We ran HSE06 on r²SCAN geometries on an O atom (bonded to 4 In; 3.08 Å from the defect) at interstitial H (charge -1; as H on metal; nearest metals In at 2.0 Å, In at 2.0 Å, Zn at 2.8 Å, In at 2.9 Å and In at 3.8 Å) in amorphous In-Zn oxide (In:Zn = 1:1) (remark: such values missed their lab check; a learned potential made the glass; usually not the lowest form at this charge) and found that its quadrupole coupling C_Q of ¹⁷O is 1.15 MHz. We ran r2SCAN on an O atom (bonded to 3 Ga; to 3 Ga and 1 Zn without the defect; 3.71 Å from the defect) at an O vacancy holding two H (charge +2; as one H on metal and a hydroxyl; the missing O was bonded to 2 Ga and 1 Zn; nearest metals Ga at 1.8 Å, Zn at 1.9 Å, Ga at 2.4 Å, In at 2.8 Å and Zn at 3.6 Å) in amorphous InGaZnO₄ quenched at 270 K/ps (remark: such values missed their lab check; a learned potential made the glass; includes a lasting rearrangement of the glass; the sign means little, as η is near 1) and found that its quadrupole coupling C_Q of ¹⁷O is -4.29 MHz and its field-gradient asymmetry η is 0.93. We ran HSE06 on r²SCAN geometries on an O atom (bonded to 2 Ga; 3.08 Å from the defect) at an O vacancy (charge +2; the missing O was bonded to 4 Ga; nearest metals Ga at 2.1 Å, Ga at 2.2 Å, Ga at 2.3 Å, Ga at 2.4 Å and Ga at 3.3 Å) in non-crystalline Ga₂O₃ (remark: such values missed their lab check; a learned potential made the glass) and found that its quadrupole coupling C_Q of ¹⁷O is 5.03 MHz. When an O atom (bonded to 2 Ga and 1 Zn; 2.19 Å from the defect) at an O vacancy holding one H (charge -1; as H on metal; the missing O was bonded to 2 Ga and 2 Zn; nearest metals Ga at 1.1 Å, Ga at 1.7 Å, Zn at 2.5 Å, Ga at 3.2 Å and Zn at 3.4 Å) in Ga-Zn-O in the amorphous phase (Ga:Zn at. ratio 2:1) is calculated with HSE06 on r²SCAN geometries (remark: such values missed their lab check; a learned potential made the glass; metals trap two of the electrons, and in HSE06 such forms are almost never as stable as charge +1; includes a lasting rearrangement of the glass), the quadrupole coupling C_Q of ¹⁷O is 5.14 MHz. When an O atom (bonded to 1 In, 1 Ga and 2 Zn; 3.92 Å from the defect) at interstitial H (charge -1; as a hydroxyl; nearest metals Ga at 2.5 Å, In at 2.8 Å, Zn at 2.8 Å, Zn at 3.2 Å and Ga at 3.3 Å) in amorphous multicomponent oxide with In, Ga and Zn cations in a mole ratio of 3:1:2 is calculated with HSE06 on r²SCAN geometries (remark: such values missed their lab check; a learned potential made the glass; it may ionize in a larger cell; metals trap two of the electrons, and in HSE06 such forms are almost never as stable as charge +1), the quadrupole coupling C_Q of ¹⁷O is 1.87 MHz. When an O atom (bonded to 4 In at 2.09 to 2.26 Å) in amorphous multicomponent oxide with In, Ga and Zn cations in a mole ratio of 4:1:1 (defect-free, quenched sample 3) is calculated with r2SCAN (remark: such values missed their lab check; a learned potential made the glass), the quadrupole coupling C_Q of ¹⁷O is 2.34 MHz and the field-gradient asymmetry η is 0.87. When an O atom (bonded to 2 In, 1 Ga and 1 Zn; 3.17 Å from the defect) at an O vacancy holding two H (charge +2; as one H on metal and a hydroxyl; the missing O was bonded to 2 In and 2 Zn; nearest metals In at 2.0 Å, Zn at 2.5 Å, In at 2.8 Å, Zn at 3.1 Å and Zn at 3.5 Å) in amorphous multicomponent oxide with In, Ga and Zn cations in a mole ratio of 1:1:2 is calculated with HSE06 on r²SCAN geometries (remark: such values missed their lab check; a learned potential made the glass), the quadrupole coupling C_Q of ¹⁷O is 4.11 MHz. We ran r2SCAN on an O atom (bonded to 2 In and 1 Ga; 3.39 Å from the defect) at interstitial H (charge +1; as a hydroxyl; nearest metals In at 2.5 Å, In at 2.7 Å, In at 2.7 Å, In at 2.9 Å and In at 3.0 Å) in In-Ga-O in the amorphous phase (In:Ga at. ratio 3:1) (remark: such values missed their lab check; a learned potential made the glass; includes a lasting rearrangement of the glass) and found that its quadrupole coupling C_Q of ¹⁷O is 5.47 MHz and its field-gradient asymmetry η is 0.07. We ran HSE06 on r²SCAN geometries on an O atom (of a hydroxyl; neighbours In at 2.10 Å (which has 4 O), In at 2.26 Å (6 O); H at 0.979 Å; 0.98 Å from the defect) at interstitial H (charge +1; as a hydroxyl; nearest metals Zn at 2.5 Å, Zn at 2.6 Å, In at 2.6 Å, In at 2.6 Å and In at 2.8 Å) in amorphous multicomponent oxide with In, Ga and Zn cations in a mole ratio of 5:1:6 (remark: such values missed their lab check; a learned potential made the glass; the sign means little, as η is near 1) and found that its quadrupole coupling C_Q of ¹⁷O is 6.57 MHz and its field-gradient asymmetry η is 0.84. When an O atom (bonded to 1 In and 2 Ga at 1.84 to 2.23 Å) in In-Ga-O in the amorphous phase (In:Ga at. ratio 1:1) (defect-free, quenched sample 3) is calculated with HSE06 on r²SCAN geometries (remark: such values missed their lab check; a learned potential made the glass), the quadrupole coupling C_Q of ¹⁷O is 5.59 MHz. We ran r2SCAN on an O atom (bonded to 4 Zn; 2.77 Å from the defect) at an O vacancy holding one H (charge -1; as H on metal; the missing O was bonded to 1 Ga and 3 Zn; nearest metals Zn at 1.4 Å, Zn at 1.9 Å, Zn at 2.0 Å, Ga at 2.3 Å and Zn at 3.3 Å) in Ga-Zn-O in the amorphous phase (Ga:Zn at. ratio 1:5) (remark: such values missed their lab check; a learned potential made the glass; it may ionize in a larger cell; metals trap two of the electrons, and in HSE06 such forms are almost never as stable as charge +1) and found that its quadrupole coupling C_Q of ¹⁷O is -3.41 MHz and its field-gradient asymmetry η is 0.45. When an O atom (bonded to 3 In and 1 Zn; 2.47 Å from the defect) at interstitial H (charge -1; as a hydroxyl; nearest metals Zn at 2.4 Å, In at 2.5 Å, Zn at 2.6 Å, In at 2.6 Å and Zn at 2.8 Å) in In-Zn-O in the amorphous phase (In:Zn at. ratio 1:3) is calculated with r2SCAN (remark: such values missed their lab check; a learned potential made the glass; metals trap two of the electrons, and in HSE06 such forms are almost never as stable as charge +1; includes a lasting rearrangement of the glass), the quadrupole coupling C_Q of ¹⁷O is 1.16 MHz and the field-gradient asymmetry η is 0.70. When an O atom (bonded to 2 In, 1 Ga and 1 Zn; 2.59 Å from the defect) at an O vacancy holding one H (charge -1; as H on metal; the missing O was bonded to 2 In and 1 Zn; nearest metals In at 2.0 Å, Zn at 2.3 Å, In at 2.5 Å, Ga at 2.8 Å and Ga at 3.4 Å) in amorphous In-Ga-Zn oxide (In:Ga:Zn = 3:2:1) is calculated with r2SCAN (remark: such values missed their lab check; a learned potential made the glass; it may ionize in a larger cell; metals trap two of the electrons, and in HSE06 such forms are almost never as stable as charge +1), the quadrupole coupling C_Q of ¹⁷O is -3.44 MHz and the field-gradient asymmetry η is 0.75. We ran r2SCAN on an O atom (bonded to 3 Ga at 1.88 to 1.92 Å) in amorphous In-Ga-Zn oxide (In:Ga:Zn = 4:2:3) (defect-free, quenched sample 4) (remark: such values missed their lab check; a learned potential made the glass) and found that its quadrupole coupling C_Q of ¹⁷O is 5.49 MHz and its field-gradient asymmetry η is 0.34. We ran LAK on r²SCAN geometries on an O atom (bonded to 1 In and 2 Ga at 1.86 to 2.16 Å) (the lower in coupling of 2 such) in amorphous multicomponent oxide with In, Ga and Zn cations in a mole ratio of 1:2:1 (defect-free, quenched sample 4) (remark: such values missed their lab check; a learned potential made the glass) and found that its quadrupole coupling C_Q of ¹⁷O is 5.42 MHz. We ran HSE06 on r²SCAN geometries on an O atom (bonded to 1 Ga and 2 Zn at 1.83 to 1.96 Å) in amorphous In-Ga-Zn oxide (In:Ga:Zn = 1:3:2) (defect-free, quenched sample 2) (remark: such values missed their lab check; a learned potential made the glass) and found that its quadrupole coupling C_Q of ¹⁷O is 5.23 MHz.